{"compound": "amorphous In-Ga-Zn oxide (In:Ga:Zn = 1:1:2)", "system": "O atom (of a hydroxyl; neighbours Ga at 2.07 Å (which has 5 O), In at 2.21 Å (6 O), In at 2.46 Å (5 O); H at 0.986 Å; 0.99 Å from the defect) at interstitial H (charge -1; as a hydroxyl; nearest metals Ga at 2.5 Å, In at 2.7 Å, Ga at 2.8 Å, In at 3.0 Å and Zn at 3.1 Å)", "method": "r²SCAN", "remark": "not checked against measurements; a learned potential made the glass; the structure isn't a minimum in HSE06; metals trap two of the electrons, and in HSE06 such forms are almost never as stable as charge +1; includes a lasting rearrangement of the glass; without the cell's charged background, about 0.2 eV higher per unit of positive charge; with the core hole its sign may differ", "O 1s binding energy shift in the initial-state approximation, relative to the O mean in the pristine film [eV]": 0.81, "initial-state O 1s core-level binding energy shift relative to the same atom in the defect-free structure [eV]": 1.15}
{"compound": "amorphous oxide of In and Ga in the atomic ratio 1:2", "system": "O atom (bonded to 2 In and 2 Ga; to 1 In and 2 Ga without the defect; 3.17 Å from the defect) at an O vacancy holding one H (charge -1; as H on metal; the missing O was bonded to 4 Ga; nearest metals Ga at 1.7 Å, Ga at 2.0 Å, Ga at 2.2 Å, Ga at 2.2 Å and Ga at 3.3 Å)", "method": "LAK on r2SCAN geometries", "remark": "such values missed their lab check; a learned potential made the glass; it may ionize in a larger cell; metals trap two of the electrons, and in HSE06 such forms are almost never as stable as charge +1", "¹⁷O quadrupole coupling C_Q (eQV_zz/h) [MHz]": 4.05}
{"compound": "reaction Al(C2H5)3* → Al(C2H5)2* + C2H5* on Al-terminated RuAl(100) precovered with 1.9 tmm per nm²", "system": "1.07 nm² cell, tmm: trimethylenemethane", "method": "harmonic transition-state theory on RPBE//rev-vdW-DF2", "remark": "the barrier may be too high, as the path starts above the reactants' lowest state; may be too fast, as any rise to the separated fragments isn't counted", "log10 of the reactive uptake coefficient at 300 °C, excluding site blocking by the layer": -19.5}
{"compound": "thermal atomic layer deposition of Rh on Rh(111) using [RhCl(CO)2]2 and HCHO", "system": "doses: 10 Pa for 2 s then 100 Pa for 10 s, with 5 s purges", "method": "a mean-field microkinetic model on optB88-vdW//rev-vdW-DF2 (worse than guessing on published processes)", "remark": "this model missed its lab check; the model has no sink for the precursor's carbon, so any that stays limits growth; no sign that the precursor is stable", "atomic layer deposition window, upper temperature (scanned 50–400 °C) [°C]": 275}
{"compound": "N on O's site in amorphous In-Ga-Zn oxide (In:Ga:Zn = 4:2:3)", "system": "mean over sites", "method": "r²SCAN", "remark": "a learned potential made the glass; not checked against measurements, and a related check on crystals missed; the RPA puts such levels lower in energy", "(+1/-1) level's depth below the conduction band minimum [eV]": 0.58}
{"compound": "gas-phase reaction Si(CH2Ph)(OMe)3 → Si(OMe)3 + CH2Ph", "method": "CCSD(T)//PBE0-D3(BJ)", "bond dissociation enthalpy at 298 K [kJ mol⁻¹]": 356.3}
{"compound": "bond scission of adsorbed SiHF3 that gives SiHF2* and F* on iridium (211)", "method": "RPBE//rev-vdW-DF2", "remark": "not checked against measurements", "energy of reaction with all species adsorbed separately [eV]": 0.15}
{"compound": "indium gallium zinc oxide (ZnInGaO4)", "space_group": "R3m, #160", "system": "N interstitial defect", "method": "G0W0 from r2SCAN + r2SCAN relaxation energies", "remark": "a lower state may be missing; an unsure finite-size correction; a charge may not be stable; the host's gap may be too narrow; not converged with the cell's size; not checked against measurements", "(+3/+2) level relative to the valence band maximum [eV]": 1.09}
{"compound": "alpha-aluminium oxide", "system": "P substitutional on O, net spin 0 μB at charge +3 and 1 μB at charge +2, in a metastable form at charge +3", "method": "HISS", "remark": "it has rearranged away from the named sites; one charge is never the lowest (negative U); this method missed its lab check", "(+3/+2) level relative to the valence band maximum [eV]": 3.88, "(+3/+2) level's depth below the conduction band minimum [eV]": 5.56}
{"compound": "methylated amorphous SiO2 (a model of SiOCH), with 2.8 Si-CH3 and 1.4 OH per nm²", "system": "tris(acetylacetonato)iridium adsorbed on a full inhibitor layer of (dimethylamino)trimethylsilane (bound by SiMe3(NMe2) + H* → SiC3H9* + C2H7N; 0.7 per nm²), 1.45 nm² cell", "method": "optB88-vdW//r2SCAN+rVV10", "remark": "not checked against measurements; crowded by its periodic images; one patch of a glass that a learned potential made; the slab may have a lower form", "adsorption energy of the intact molecule, negative when bound [eV]": -1.43}
{"compound": "interstitial O2 molecule in amorphous In-Ga-Zn oxide (In:Ga:Zn = 1:4:1)", "system": "at a site beside a void where it rests at charge 0 as a triplet O2 molecule, with O bonded to Zn at 2.37 Å, and O bonded to Zn at 2.50 Å", "method": "DD-PBE0", "remark": "a learned potential made the glass; not checked against measurements, and a related check on crystals missed; one site in one model", "(0/-2) level's depth below the conduction band minimum [eV]": 1.11, "(0/-1) level's depth below the conduction band minimum [eV]": 1.47, "(-1/-2) level's depth below the conduction band minimum [eV]": 0.76}
{"compound": "polar orthorhombic (Pca21) HfO2 with Be on 3.12% of the cation sites and compensating vacancies on 1.56% of the O sites", "system": "(111) film at +2% biaxial strain, one quasi-random Hf31BeO63 cell, single domain, axis 1 the long one and 3 along the polarization as counted from fluorite", "method": "r²SCAN", "remark": "not checked against measurements", "elastic constant C44 [GPa]": 83, "elastic constant C55 [GPa]": 49, "elastic constant C66 [GPa]": 96}
{"compound": "anti-rutile dititanium nitride", "method": "PBEsol", "remark": "not checked against measurements", "λ": 0.312, "λtr along the a axis": 0.335, "transport electron-phonon coupling constant λtr along c": 0.317, "logarithmic mean phonon energy, ω_log [meV]": 33.5}
{"compound": "HCOOH* + Cl* → HCOO* + HCl* on Mo(110) (5.3 Cl/nm² precoverage)", "system": "1.12 nm² cell", "method": "r2SCAN+rVV10//rev-vdW-DF2", "remark": "the same calculation in rev-vdW-DF2 missed its lab check on clean surfaces' barriers; only an estimate, as no saddle converged", "ETS(covered) − ETS(clean), both relative to the gas phase [eV]": 0.73}
{"compound": "decomposition of *CH3NC to *CH3N and *C over γ-TiAl(110) with Al termination", "method": "optB88-vdW//rev-vdW-DF2", "remark": "not checked against measurements", "energy of reaction with all species adsorbed separately [eV]": -0.76}
{"compound": "magnesia (MgO)", "system": "complex formed by a B substitutional on Mg and a N substitutional on O, in its lowest form at each charge", "method": "HSE06", "remark": "not checked against measurements", "defect relaxation volume for q = 0 [Å³]": 3.1, "min. slope of formation energy vs. (001) biaxial tensile strain across orientational variants of the defect, charge 0 [meV/%]": -61, "upper bound over defect orientations of the formation energy change per unit tensile biaxial strain in the (001) plane, defect charge 0 [meV/%]": -36, "lowest slope of formation energy vs. tensile strain among defect orientations, uniaxial stress along [110], charge 0 [meV/%]": -52, "highest slope of formation energy vs. tensile strain among defect orientations, uniaxial stress along [110], charge 0 [meV/%]": 14}
{"compound": "gas-phase reaction Si(CH3)3(NHSi(CH3)3) + Si(O)(OSiH3)3 → Si(CH2)(CH3)2(NHSi(CH3)3) + Si(OH)(OSiH3)3", "system": "second reactant: a molecular model of a non-bridging oxygen, which is an Si-O radical; surface modeled: silica", "method": "ωB97X-D3(BJ)", "ΔS‡(298 K, 1 bar) relative to separated reactants on the doublet surface [J/(mol K)]": -227.5, "ΔE_ZPE (doublet TS minus separated reactants) [kJ mol⁻¹]": -1.3}
{"compound": "famatinite Cu3SbS4", "space_group": "I-42m, #121", "system": "r2SCAN structure", "method": "r2SCAN with spin–orbit coupling + Boltzmann transport with a constant mean free path", "remark": "not checked against measurements; it has a gap, or nearly one, in some functional, so may be no metal", "three-axis average of the transverse orbital MR at a field-mean free path product of 100 T nm [%]": 3.0, "three-axis average of the transverse orbital MR at a field-mean free path product of 1000 T nm [%]": 120, "orbital contribution to the longitudinal magnetoresistance at Bλ = 100 T nm, averaged over x, y and z [%]": 1.8, "orbital contribution to the longitudinal magnetoresistance at Bλ = 1000 T nm, averaged over x, y and z [%]": 22}
{"compound": "surface obtained by adding 6.1 Cl atoms per nm² to bare Cu(111)", "system": "recoil ejection of Cl from the surface, kick along the outward normal to the Cl atom, which has 3 Cl-Cu bonds to the surface and is outermost, 0.66 nm² cell at 0 K, one trajectory after a recoil of 3.812 eV", "method": "r2SCAN molecular dynamics", "normal kinetic energy of the Cl atom at 13.27 fs [eV]": 3.10, "normal kinetic energy of the Cl atom at 24.9 fs [eV]": 2.28, "normal kinetic energy of the Cl atom at 41.75 fs [eV]": 1.45, "normal kinetic energy of the Cl atom at 63.04 fs [eV]": 0.91, "normal kinetic energy of the Cl atom at 84.55 fs [eV]": 0.67}
{"compound": "gaseous VF3", "method": "PBE0-D3(BJ)", "permanent electric dipole moment [D]": 0.73, "ε_HOMO [eV]": -8.04, "calculated ε_LUMO − ε_HOMO [eV]": 4.59, "ZPE [kJ mol⁻¹]": 15.5, "S° at T = 298 K [J/(mol K)]": 311, "harmonic ν̃ of the most intense IR band [1/cm]": 677}
{"compound": "Tc–Cd pair (neutral atoms, isolated)", "system": "lowest electronic state found, classical scattering by the repulsive part of the potential, by centre-of-mass energy", "method": "scalar-relativistic PBE0", "remark": "not checked against measurements", "σm at 100 eV [Å²]": 5.11, "σm at 300 eV [Å²]": 3.20, "σm at 1000 eV [Å²]": 1.83, "σm at 3000 eV [Å²]": 1.01}
{"compound": "dissociative attachment process e + CBrI → I⁻ + CBr in the gas phase", "method": "B2GP-PLYP-D3(BJ)//ωB97X-D3(BJ)", "remark": "not checked against measurements", "thermochemical reaction threshold ΔE(0 K) [eV]": -0.92}
{"compound": "gas-phase reaction of MoCl4 with Al(N(CH3)2)3 giving Mo(N(CH3)2)Cl3 and Al(N(CH3)2)2Cl by ligand exchange", "method": "PBE0-D3(BJ)//ωB97X-D3(BJ)", "remark": "not checked against measurements", "298 K reaction enthalpy [kJ mol⁻¹]": -73.2}
{"compound": "S substituting for Al at the Σ5 (310)[001] symmetric tilt grain boundary in L12 Al3Sc", "system": "substituting for Al 0.7 Å from the boundary plane, one solute atom per 1.06 nm²", "method": "r²SCAN", "remark": "not checked against measurements", "segregation energy from substitutional solution in the Al3Sc bulk (negative when the solute is bound) [eV]": -1.39}